crystal; system; method; remark; core-level O 1s binding-energy shift (relative to its element's mean in the defect-free film) [eV]
a-InGaZnO4 obtained at a quenching rate of 270 K ps⁻¹; "O atom (neighbours Ga at 1.89 Å (which has 4 O), Ga at 1.91 Å (4 O), Ga at 1.98 Å (4 O); 1.68 Å from the defect) at an O vacancy (charge +2; the missing O was bonded to 1 In and 2 Ga; nearest metals Ga at 1.6 Å, Ga at 2.1 Å, In at 2.3 Å, In at 3.3 Å and Zn at 3.6 Å)"; LAK ΔSCF on r2SCAN geometries; "not checked against measurements; a learned potential made the glass; includes a lasting rearrangement of the glass; without the cell's charged background, about 0.2 eV higher per unit of positive charge"; 1.17